Simulation summary

| Compound | Space group | Method | Average nearest-neighbor distance around Au (CN = 6) [angstrom] |
|---|---|---|---|
| BaPt2Au3 | Cmmm | r2SCAN meta-GGA | 2.801 |
| orthorhombic Pd2Ni4AgAuSn4 | Immm, #71 | r2SCAN meta-GGA | 2.682 |